Computed values

At the rev-vdW-DF2 level, an ordered monolayer of the amine C4H11N (R-NH2 → RNH2*, R = butyl) on pristine m-ZrO2(001) (molecular coverage 2.48 nm⁻², 2 per periodic cell) (remark: includes a rearrangement of the surface) shows a number of gauche defects in the chains of 0 per cell, an average number of molecule–surface bonds of 1 per molecule and a mean d(N_mol–Zr_surf) of 2.37 angstrom.
At the r2SCAN meta-GGA level, Co_i in amorphous Nb2O5 (mean over the most stable site of each cell) (remark: not checked against measurements; a learned potential made the glass; an electronic state is unsure) shows a trap level E_t − E_v (+2/+1) of 2.82 eV.
At the HSE06-D3(BJ)//r²SCAN+rVV10 level, the etch reaction InF3(s) + N2H4(g) → InF3(N2H4)(g) of bulk InF3 crystal (R-3c) (remark: only r2SCAN+rVV10 has a lab check's verdict) shows a total reaction energy per atom removed of 1.79 eV.
At the DFT-LDA level, wurtzite Zn0.67Mg0.33O alloyed with Sr at 16.7% of the cation sites (zero external stress, random alloy modelled by one Zn24Mg16Sr8O48 SQS) (remark: not checked against measurements) shows a basal-plane static dielectric constant at fixed strain of 8.29 and a clamped static relative permittivity along the c axis of 9.18.